Relaxed structures from a DFT study of these cases:
- a Zn vacancy with added H near the interface of amorphous Al2O3 on ZnO(11-20)
- a Zn vacancy near the interface of amorphous Al2O3 on ZnO(11-20)

They can include metastable forms and reference structures, such as a clean host or a free molecule. Learned potentials proposed many of the starting structures, and made any amorphous part.

A periodic cell (Al50O139Zn63), relaxed in r2SCAN:
252
Lattice="11.2082 0 0 0 10.4233 0 0 0 24.4161" pbc="T T T"
Zn 7.511 2.71 0.263
O 3.934 7.179 0.527
O 9.664 1.744 0.6
Zn 3.818 5.179 0.619
O 7.553 10.067 0.593
Zn 9.545 10.212 0.587
O 7.536 4.617 0.729
Zn 1.858 2.636 0.796
O 1.861 4.638 0.766
O 9.461 7.291 0.847
Zn 1.982 7.932 0.768
Zn 7.628 7.946 0.816
O 1.988 9.833 0.812
Zn 3.734 0.092 0.936
O 3.775 2.098 0.855
Zn 9.295 5.26 0.933
O 6.718 2.1 2.192
Zn 6.723 0.145 2.3
Zn 10.337 2.543 2.255
O 4.723 4.672 2.289
Zn 6.627 5.233 2.27
Zn 4.818 7.829 2.26
O 4.871 9.817 2.338
O 10.372 9.787 2.342
O 1.028 1.984 2.392
Zn 4.879 2.707 2.396
O 10.399 4.54 2.371
O 1.119 7.203 2.436
O 6.676 7.226 2.362
Zn 10.473 7.831 2.431
Zn 1.019 10.422 2.352
Zn 1.025 5.252 2.47
O 3.901 1.988 3.939
O 9.467 1.981 3.926
Zn 7.608 2.644 3.855
O 7.579 4.617 3.921
O 3.911 7.231 3.914
O 7.606 9.811 3.898
Zn 3.896 0.005 3.955
Zn 9.472 0.005 3.957
Zn 2.027 2.595 3.973
O 2.021 4.574 3.998
Zn 9.453 5.189 3.995
Zn 3.867 5.255 3.954
O 9.481 7.17 3.999
Zn 7.617 7.826 3.974
Zn 2.047 7.857 4.026
O 2.023 9.825 3.971
O 6.711 1.969 5.5
Zn 10.433 2.584 5.534
O 4.82 4.577 5.533
O 4.837 9.793 5.541
Zn 6.703 10.41 5.547
O 1.091 1.962 5.58
Zn 4.845 2.598 5.559
O 10.433 4.561 5.577
Zn 1.088 5.193 5.621
Zn 6.685 5.21 5.556
O 1.099 7.172 5.613
O 6.701 7.187 5.597
Zn 4.838 7.822 5.571
Zn 10.436 7.793 5.602
O 10.43 9.774 5.556
Zn 1.088 10.412 5.591
O 3.92 1.925 7.148
Zn 7.662 2.557 7.125
O 7.657 4.534 7.124
O 7.67 9.754 7.127
O 9.526 1.926 7.154
Zn 2.059 2.556 7.192
O 2.042 4.53 7.2
Zn 3.902 5.186 7.176
Zn 9.518 5.159 7.224
O 9.512 7.139 7.21
O 3.911 7.155 7.17
Zn 2.052 7.778 7.235
Zn 7.645 7.782 7.226
O 2.043 9.755 7.17
Zn 3.921 10.366 7.217
Zn 9.524 10.375 7.206
O 4.955 9.648 8.632
O 6.766 1.882 8.742
Zn 4.907 2.526 8.742
O 4.887 4.546 8.719
O 1.133 1.895 8.794
Zn 10.473 2.503 8.78
O 10.457 4.478 8.809
Zn 1.116 5.115 8.847
Zn 6.729 5.151 8.751
O 1.135 7.084 8.828
O 6.738 7.12 8.845
Zn 10.495 7.744 8.812
Zn 4.839 7.76 8.847
O 10.456 9.717 8.797
Zn 1.141 10.337 8.823
Zn 6.72 10.322 8.789
Zn 7.714 2.487 10.346
O 7.692 4.464 10.3
O 7.746 9.648 10.313
O 9.57 1.797 10.385
O 4.004 2.393 10.389
Zn 2.119 2.491 10.384
Zn 3.934 4.92 10.421
O 3.957 6.974 10.398
O 9.583 7.046 10.401
Zn 2.143 7.7 10.44
O 1.817 9.564 10.391
O 1.991 4.523 10.468
Zn 9.564 5.054 10.485
Zn 7.71 7.68 10.459
Zn 9.61 10.224 10.526
O 1.25 1.758 12.018
O 6.824 1.801 12.017
Zn 10.581 2.346 11.959
Zn 6.833 5.062 11.991
Zn 4.871 7.698 12.001
O 5.017 9.618 11.999
Zn 6.826 10.189 11.975
Zn 4.922 2.466 12.055
O 10.539 4.316 12.066
O 4.956 4.527 12.119
Zn 10.495 7.591 12.064
Zn 1.199 10.183 12.096
Zn 1.168 5.094 12.208
O 6.764 7.042 12.196
O 1.231 7.125 12.245
O 10.492 9.576 12.202
O 8.038 4.101 13.117
O 9.24 6.487 13.182
O 8.044 9.264 13.196
O 2.633 9.409 13.217
O 3.698 1.578 13.316
O 2.505 4.145 13.333
O 9.335 1.511 13.409
Al 7.78 2.417 13.412
O 3.772 6.773 13.4
Al 4.148 10.291 13.422
Al 2.142 2.395 13.484
Al 9.684 4.801 13.636
Al 4.029 5.015 13.599
Al 7.865 7.544 13.554
Al 2.307 7.745 13.583
Al 9.594 9.927 13.893
O 0.662 2.812 14.362
O 0.224 5.493 14.353
O 5.439 10.003 14.536
O 11.114 0.234 14.61
Al 10.443 1.928 14.838
O 6.809 1.979 14.805
O 9.954 8.318 14.805
O 4.904 4.172 14.868
O 9.559 3.667 15.057
Al 11.153 7.034 15.137
O 1.372 8.087 15.101
O 7.529 7.321 15.312
Al 6.787 0.249 15.371
Al 1.296 4.289 15.35
O 8.553 10.352 15.514
O 2.755 5.537 15.678
Al 0.988 9.823 15.726
O 2.421 0.327 15.843
Al 6.162 3.203 15.936
O 2.465 3.02 16.021
O 6.859 4.852 16.245
Al 3.791 4.139 16.292
O 4.98 7.696 16.329
Al 8.983 7.823 16.25
Al 6.323 6.532 16.412
O 10.139 1.801 16.602
O 10.291 6.659 16.63
Al 9.938 3.555 16.786
Al 3.152 1.529 16.922
O 0.313 4.37 16.884
O 4.693 2.665 16.951
Al 3.432 6.734 16.964
O 6.341 0.062 17.063
Al 9.44 0.18 17.089
O 11.071 9.713 17.216
O 7.298 2.746 17.341
O 4.52 5.362 17.495
Al 5.017 9.129 17.615
O 1.717 6.79 17.729
O 8.687 8.782 17.679
O 3.965 0.089 17.913
Al 7.406 4.578 17.915
Al 0.158 5.901 17.978
O 7.183 6.565 18.008
Al 7.008 1.265 18.219
O 9.172 4.43 18.155
O 3.849 7.907 18.387
O 2.148 1.595 18.517
O 8.661 0.735 18.624
O 2.761 4.161 18.927
Al 7.574 8.072 18.871
Al 11.092 9.034 18.871
Al 1.308 3.055 19.135
Al 4.49 4.488 19.057
O 10.674 7.31 19.127
Al 2.342 7.642 19.141
O 6.13 9.086 19.145
Al 2.827 0.126 19.228
O 6.25 4.163 19.238
O 1.619 9.236 19.324
O 10.848 2.388 19.375
O 0.363 4.758 19.415
Al 9.951 3.952 19.747
O 6.275 1.472 19.916
Al 9.666 1.264 20.088
O 10.373 9.952 20.209
O 8.63 2.777 20.33
Al 5.715 10.249 20.437
Al 6.954 3.129 20.521
O 2.182 6.65 20.504
O 8.143 7.723 20.503
Al 9.793 6.955 20.64
Al 2.322 4.812 20.695
O 3.915 10.292 20.687
O 4.19 4.728 20.81
O 1.727 3.063 20.916
O 9.456 5.231 20.915
O 6.867 4.379 21.815
O 11.019 7.618 21.779
O 6.635 9.655 21.837
O 1.371 0.167 22.05
O 10.129 1.186 21.989
Al 10.866 9.942 21.968
Al 5.281 5.086 22.121
Al 7.094 7.789 22.115
Al 1.631 1.973 22.229
O 5.447 6.847 22.155
Al 1.597 7.102 22.153
O 1.837 5.287 22.393
Al 3.13 10.117 22.354
Al 8.627 4.943 22.503
O 2.921 8.279 22.559
O 3.288 1.585 22.739
O 8.456 6.787 22.804
O 8.765 3.31 23.138
Al 10.107 2.278 23.386
Al 4.571 7.93 23.415
O 10.151 9.223 23.445
O 0.663 2.773 23.527
O 4.626 4.18 23.523
O 6.116 1.581 23.636
O 10.293 5.323 23.604
Al 10.212 7.361 23.554
O 4.509 9.818 23.588
Al 6.353 10.169 23.603
Al 4.547 2.404 23.678
Al 0.836 5.095 23.787
O 6.382 8.257 23.814
O 0.861 6.998 23.931

A periodic cell (Al50O139Zn63, charge +2), relaxed in r2SCAN:
252
Lattice="11.2082 0 0 0 10.4233 0 0 0 24.4161" pbc="T T T"
Zn 7.523 2.69 0.25
O 3.925 7.157 0.522
O 9.618 1.726 0.586
Zn 3.803 5.153 0.619
O 7.524 10.043 0.641
Zn 9.515 10.193 0.598
O 7.525 4.588 0.722
Zn 1.826 2.609 0.785
O 1.838 4.62 0.759
O 9.442 7.28 0.849
Zn 1.976 7.918 0.775
Zn 7.606 7.932 0.849
O 1.971 9.817 0.813
O 3.75 2.078 0.858
Zn 9.275 5.247 0.932
Zn 3.719 0.072 0.95
O 6.665 2.082 2.223
Zn 6.675 0.134 2.334
Zn 10.286 2.524 2.25
O 4.686 4.652 2.299
Zn 6.596 5.198 2.255
Zn 4.783 7.809 2.261
Zn 0.98 10.411 2.333
O 0.981 1.973 2.386
Zn 4.829 2.685 2.415
O 10.362 4.521 2.381
O 1.082 7.182 2.425
O 6.636 7.2 2.373
Zn 10.439 7.82 2.439
O 4.824 9.797 2.385
O 10.33 9.777 2.371
Zn 0.988 5.229 2.458
O 9.406 1.972 3.933
Zn 7.547 2.637 3.87
O 7.526 4.608 3.942
Zn 3.816 5.249 3.94
O 3.856 7.229 3.922
O 3.84 1.974 3.977
Zn 1.963 2.586 3.964
O 1.972 4.564 4.005
Zn 9.398 5.178 3.981
O 9.425 7.161 4.003
Zn 7.561 7.813 3.978
Zn 1.989 7.853 4.01
O 1.962 9.821 3.989
O 7.53 9.8 3.966
Zn 3.84 10.416 3.98
Zn 9.396 10.422 3.96
Zn 0.953 0.003 5.537
O 6.636 1.98 5.545
Zn 10.339 2.587 5.539
Zn 4.777 7.827 5.547
Zn 6.629 0.008 5.585
O 1.006 1.975 5.589
Zn 4.774 2.619 5.574
O 4.754 4.592 5.55
O 10.362 4.562 5.595
Zn 1.01 5.202 5.586
Zn 6.624 5.211 5.554
O 1.021 7.18 5.608
O 6.633 7.195 5.622
Zn 10.359 7.802 5.591
O 4.756 9.805 5.647
O 10.301 9.783 5.623
Zn 3.725 0.034 7.15
O 9.428 1.934 7.191
O 3.834 1.98 7.221
Zn 1.96 2.62 7.159
Zn 7.567 2.584 7.153
O 1.964 4.585 7.209
O 7.584 4.558 7.162
Zn 3.824 5.222 7.15
Zn 9.443 5.184 7.205
O 3.833 7.216 7.187
O 9.433 7.171 7.228
Zn 1.96 7.813 7.194
Zn 7.571 7.803 7.216
O 1.9 9.784 7.155
O 7.488 9.785 7.284
Zn 9.391 10.387 7.252
Zn 0.99 0.005 8.731
O 4.833 4.663 8.725
O 6.631 1.911 8.803
O 1.056 1.953 8.817
Zn 10.372 2.558 8.779
Zn 4.814 2.654 8.774
O 10.374 4.529 8.829
Zn 1.018 5.188 8.81
Zn 6.693 5.215 8.765
Zn 4.768 7.62 8.828
Zn 10.393 7.781 8.805
O 1.057 7.187 8.853
O 6.672 7.216 8.901
O 10.363 9.763 8.912
Zn 6.622 10.394 8.913
O 4.426 9.692 8.962
O 2.295 9.631 10.149
O 3.675 10.148 10.145
Zn 2.075 2.643 10.309
O 7.633 4.516 10.338
O 9.458 1.829 10.4
Zn 7.614 2.542 10.369
O 9.505 7.118 10.435
Zn 2.12 7.57 10.409
O 3.979 2.689 10.514
O 1.905 4.664 10.46
Zn 3.894 4.847 10.469
Zn 9.514 5.109 10.498
O 3.944 6.972 10.458
Zn 7.649 7.768 10.495
O 7.445 9.744 10.552
Zn 9.431 10.273 10.59
O 1.232 1.779 11.926
Zn 10.544 2.387 11.898
Zn 10.482 7.646 12.048
O 6.77 1.869 12.101
O 10.536 4.345 12.067
Zn 6.861 5.059 12.054
Zn 4.921 7.122 12.056
O 10.594 9.636 12.149
Zn 1.271 10.242 12.088
Zn 4.903 2.61 12.201
Zn 1.135 5.185 12.216
O 1.255 7.26 12.212
O 4.949 4.736 12.269
O 6.802 7.098 12.271
Zn 6.745 10.295 12.337
O 2.814 9.485 13.077
O 8.079 4.137 13.16
O 9.297 6.51 13.195
O 8.16 9.273 13.197
Al 2.091 2.509 13.338
O 2.505 4.215 13.265
O 9.375 1.523 13.411
O 3.638 1.694 13.399
Al 7.828 2.46 13.451
O 3.764 6.834 13.543
Al 2.356 7.854 13.521
Al 7.95 7.569 13.588
Al 9.732 4.827 13.656
Al 3.947 5.069 13.826
Al 9.692 9.958 13.903
Al 3.812 0.113 14.121
O 5.567 10.141 14.11
O 0.704 2.848 14.34
O 0.301 5.526 14.338
O 0.032 0.282 14.581
O 6.865 1.985 14.829
Al 10.488 1.966 14.829
O 10.052 8.352 14.797
O 4.92 4.098 14.922
O 9.612 3.678 15.063
Al 0.043 7.065 15.136
O 1.464 8.158 15.051
Al 6.847 0.243 15.305
O 7.604 7.372 15.329
Al 1.331 4.27 15.378
O 8.618 10.365 15.499
O 2.723 0.239 15.61
O 2.853 5.469 15.616
Al 1.086 9.853 15.707
Al 6.209 3.208 15.96
O 2.468 2.972 16.099
O 6.902 4.871 16.249
O 5.027 7.698 16.301
Al 9.078 7.844 16.254
Al 3.82 4.06 16.377
Al 6.404 6.559 16.415
O 10.205 1.804 16.582
O 10.381 6.685 16.613
Al 9.974 3.554 16.806
O 0.343 4.384 16.873
O 6.318 0.038 16.96
Al 3.228 1.507 16.964
O 4.746 2.579 16.958
Al 3.511 6.7 16.965
Al 9.505 0.195 17.092
O 11.195 9.748 17.18
O 7.336 2.751 17.342
O 4.556 5.323 17.506
O 1.794 6.76 17.683
O 8.807 8.811 17.679
Al 5.06 9.091 17.654
O 3.947 0.019 17.883
Al 7.447 4.589 17.931
Al 0.211 5.894 17.988
O 7.244 6.613 17.999
Al 7.015 1.247 18.188
O 9.216 4.452 18.152
O 3.933 7.842 18.403
O 2.154 1.527 18.475
O 8.675 0.74 18.589
Al 11.144 9.016 18.848
O 2.82 4.092 18.904
Al 7.656 8.115 18.871
Al 1.347 3.012 19.129
Al 4.526 4.5 19.106
O 10.728 7.289 19.111
Al 2.401 7.601 19.132
O 6.205 9.14 19.117
O 6.285 4.175 19.239
Al 2.855 0.091 19.253
O 10.871 2.377 19.331
O 1.672 9.189 19.293
O 0.428 4.733 19.407
Al 9.995 3.947 19.751
O 6.3 1.473 19.888
Al 9.694 1.254 20.08
O 10.411 9.946 20.155
O 8.666 2.777 20.303
Al 6.992 3.127 20.524
O 2.196 6.615 20.485
O 8.191 7.745 20.494
Al 5.761 10.262 20.458
Al 9.828 6.963 20.642
Al 2.32 4.779 20.702
O 3.957 10.274 20.678
O 4.193 4.722 20.832
O 1.756 3.016 20.901
O 9.507 5.234 20.906
O 6.89 4.373 21.809
O 11.051 7.68 21.755
O 6.66 9.648 21.848
Al 10.881 9.885 21.945
O 1.393 0.125 22.008
O 10.136 1.142 21.955
Al 5.303 5.07 22.142
O 5.472 6.832 22.149
Al 1.612 7.098 22.14
Al 7.114 7.781 22.125
Al 1.642 1.928 22.225
O 1.808 5.272 22.377
Al 3.152 10.093 22.358
Al 8.667 4.935 22.501
O 2.948 8.256 22.535
O 3.303 1.551 22.732
O 8.49 6.785 22.775
O 8.794 3.293 23.102
Al 10.105 2.229 23.367
Al 4.585 7.906 23.417
O 10.141 9.221 23.448
O 0.661 2.692 23.518
O 4.629 4.158 23.528
O 6.121 1.562 23.645
O 10.291 5.324 23.608
Al 10.204 7.369 23.567
O 4.516 9.793 23.604
Al 6.356 10.152 23.627
Al 4.546 2.381 23.691
Al 0.831 5.121 23.792
O 6.398 8.236 23.812
O 0.86 7.006 23.911

A periodic cell (Al50O139Zn63, charge +1, net moment 1 μB), relaxed in r2SCAN:
252
Lattice="11.2082 0 0 0 10.4233 0 0 0 24.4161" pbc="T T T"
Zn 7.525 2.696 0.254
O 3.931 7.16 0.516
O 9.634 1.731 0.587
Zn 3.81 5.159 0.619
O 7.539 10.051 0.615
Zn 9.531 10.198 0.593
O 7.529 4.606 0.7
Zn 1.839 2.616 0.785
O 1.847 4.623 0.756
O 9.452 7.285 0.844
Zn 1.983 7.922 0.774
Zn 7.618 7.939 0.837
O 1.979 9.822 0.8
Zn 3.726 0.077 0.942
O 3.762 2.082 0.853
Zn 9.282 5.253 0.936
O 6.691 2.089 2.199
Zn 10.309 2.526 2.249
Zn 6.612 5.206 2.248
Zn 6.7 0.138 2.316
O 4.705 4.654 2.289
Zn 4.803 7.811 2.255
Zn 1.002 10.409 2.339
O 1.003 1.972 2.382
Zn 4.852 2.688 2.408
O 10.379 4.523 2.37
O 1.101 7.185 2.421
O 6.656 7.205 2.362
Zn 10.457 7.82 2.436
O 4.849 9.8 2.355
O 10.353 9.776 2.351
Zn 1.004 5.232 2.463
O 9.431 1.969 3.922
Zn 7.573 2.634 3.859
O 7.548 4.605 3.923
Zn 3.837 5.243 3.94
O 3.881 7.221 3.906
O 7.566 9.798 3.928
O 3.869 1.973 3.962
Zn 1.991 2.581 3.965
O 1.993 4.559 3.996
Zn 9.421 5.175 3.985
O 9.451 7.156 3.995
Zn 2.015 7.849 4.012
Zn 7.588 7.812 3.972
O 1.992 9.817 3.979
Zn 3.868 10.414 3.958
Zn 9.433 10.418 3.953
O 6.661 1.97 5.518
Zn 10.381 2.577 5.532
O 4.778 4.581 5.539
Zn 6.648 5.201 5.545
Zn 4.803 7.812 5.542
O 1.044 1.957 5.577
Zn 4.798 2.607 5.576
O 10.394 4.552 5.581
Zn 1.045 5.19 5.599
O 1.062 7.168 5.599
O 6.662 7.182 5.604
Zn 10.398 7.784 5.592
O 4.791 9.789 5.593
O 10.364 9.765 5.578
Zn 1.016 10.407 5.569
Zn 6.659 10.42 5.556
Zn 3.774 0.01 7.121
Zn 7.599 2.573 7.131
O 7.612 4.544 7.138
O 9.456 1.926 7.161
O 3.873 1.955 7.211
Zn 1.987 2.578 7.177
O 1.991 4.547 7.202
Zn 3.844 5.19 7.155
Zn 9.478 5.164 7.208
O 9.473 7.144 7.214
O 3.867 7.19 7.172
Zn 1.986 7.79 7.216
Zn 7.616 7.774 7.206
O 1.957 9.766 7.183
O 7.566 9.755 7.196
Zn 9.457 10.376 7.208
O 4.853 4.624 8.724
O 4.813 9.655 8.749
O 1.06 1.92 8.791
O 6.682 1.901 8.779
Zn 10.391 2.518 8.776
Zn 4.836 2.589 8.8
O 10.382 4.492 8.826
Zn 1.039 5.146 8.821
Zn 6.718 5.164 8.757
O 1.071 7.113 8.818
Zn 4.822 7.544 8.817
Zn 10.436 7.774 8.808
Zn 1.022 10.359 8.823
O 6.729 7.16 8.884
O 10.309 9.742 8.864
Zn 6.817 10.382 8.86
O 4.38 10.238 9.92
Zn 2.068 2.554 10.317
O 7.641 4.497 10.345
O 1.836 9.605 10.346
O 9.468 1.813 10.397
Zn 7.63 2.525 10.371
Zn 3.863 4.832 10.446
O 3.901 6.973 10.416
O 9.53 7.097 10.432
Zn 2.093 7.735 10.391
O 3.972 2.672 10.51
O 1.896 4.585 10.463
Zn 9.526 5.097 10.49
Zn 7.676 7.747 10.489
O 7.507 9.72 10.546
Zn 9.487 10.246 10.591
Zn 10.524 2.392 11.909
O 1.194 1.805 11.956
Zn 6.836 5.061 12.042
Zn 4.875 7.156 12.015
Zn 1.227 10.227 12.024
O 6.753 1.862 12.09
O 10.515 4.352 12.081
Zn 10.488 7.642 12.057
Zn 4.878 2.583 12.196
O 4.923 4.718 12.25
Zn 1.13 5.183 12.186
O 10.491 9.622 12.222
O 6.767 7.1 12.257
O 1.231 7.21 12.251
Zn 6.714 10.286 12.289
O 2.78 9.48 13.13
O 8.045 4.143 13.168
O 9.258 6.523 13.204
O 2.466 4.228 13.311
O 8.057 9.295 13.28
O 9.345 1.537 13.42
O 3.61 1.71 13.42
Al 2.056 2.514 13.353
Al 7.799 2.463 13.446
O 3.757 6.833 13.532
Al 2.331 7.846 13.528
Al 7.9 7.571 13.595
Al 9.705 4.839 13.662
Al 3.942 5.069 13.795
Al 9.649 9.955 13.911
Al 3.774 0.116 14.127
O 5.523 10.151 14.116
O 0.677 2.847 14.371
O 0.253 5.523 14.365
O 11.193 0.284 14.61
O 6.837 1.984 14.825
Al 10.456 1.966 14.838
O 10.014 8.355 14.822
O 4.903 4.118 14.921
O 9.579 3.686 15.073
Al 0.009 7.07 15.14
O 1.436 8.152 15.072
Al 6.828 0.228 15.279
O 7.571 7.358 15.345
Al 1.313 4.286 15.369
O 8.601 10.388 15.523
O 2.692 0.256 15.632
O 2.829 5.493 15.637
Al 1.062 9.855 15.703
Al 6.188 3.206 15.956
O 2.452 2.993 16.111
O 6.881 4.866 16.256
O 5.006 7.705 16.306
Al 9.047 7.835 16.265
Al 3.802 4.083 16.368
Al 6.37 6.55 16.427
O 10.191 1.82 16.602
O 10.357 6.686 16.63
Al 9.965 3.568 16.803
O 6.302 0.033 16.949
O 0.335 4.389 16.886
Al 3.206 1.525 16.96
O 4.727 2.601 16.965
Al 3.483 6.714 16.962
Al 9.499 0.206 17.092
O 11.18 9.756 17.195
O 7.315 2.746 17.344
O 4.545 5.343 17.509
Al 5.045 9.104 17.642
O 1.774 6.771 17.7
O 8.789 8.805 17.691
O 3.942 0.038 17.89
Al 7.432 4.577 17.929
Al 0.197 5.9 17.99
O 7.221 6.607 18.009
Al 7.002 1.236 18.176
O 9.199 4.448 18.16
O 3.911 7.863 18.402
O 2.141 1.538 18.482
O 8.662 0.738 18.595
O 2.804 4.108 18.909
Al 7.636 8.11 18.872
Al 11.126 9.02 18.851
Al 1.332 3.023 19.125
Al 4.514 4.503 19.097
O 10.715 7.294 19.122
Al 2.386 7.614 19.138
O 6.19 9.141 19.114
O 6.271 4.173 19.24
Al 2.842 0.099 19.25
O 10.862 2.381 19.347
O 1.655 9.2 19.307
O 0.412 4.74 19.417
Al 9.981 3.948 19.754
O 6.288 1.472 19.884
Al 9.681 1.256 20.08
O 10.397 9.947 20.166
O 8.652 2.775 20.31
Al 6.979 3.123 20.519
O 2.194 6.623 20.49
O 8.177 7.743 20.497
Al 5.748 10.263 20.451
Al 9.816 6.96 20.646
Al 2.314 4.786 20.697
O 3.945 10.279 20.679
O 4.188 4.726 20.827
O 1.751 3.022 20.899
O 9.49 5.232 20.911
O 6.882 4.371 21.808
O 11.043 7.664 21.761
O 6.655 9.651 21.839
Al 10.877 9.899 21.946
O 1.388 0.134 22.013
O 10.134 1.151 21.961
Al 5.297 5.073 22.135
O 5.468 6.835 22.146
Al 1.608 7.097 22.142
Al 7.111 7.783 22.12
Al 1.64 1.938 22.223
O 1.809 5.273 22.377
Al 3.146 10.098 22.357
Al 8.655 4.935 22.507
O 2.943 8.26 22.537
O 3.3 1.558 22.731
O 8.485 6.787 22.778
O 8.789 3.293 23.105
Al 10.107 2.239 23.369
Al 4.584 7.912 23.413
O 10.146 9.221 23.442
O 0.663 2.709 23.516
O 4.626 4.163 23.523
O 6.121 1.567 23.631
O 10.292 5.324 23.605
Al 10.209 7.367 23.562
O 4.518 9.798 23.592
Al 6.358 10.158 23.615
Al 4.549 2.386 23.684
Al 0.832 5.115 23.792
O 6.396 8.242 23.807
O 0.864 7.003 23.914
